Computed values

Co1 Ge1 Li1 (P4/nmm) by r²SCAN => ρ 5.25 g/cm3, formation energy ΔE$_{cp}$ relative to the most competing phases -2 meV atom⁻¹, energy of cohesion 3.62 eV atom⁻¹, Fermi-level density of states 0.28 per eV per atom